Calculated properties

Y₂Ir₆B [#225] was studied in DFT (PBEsol), where its atomic volume equals 15 A^3/atom.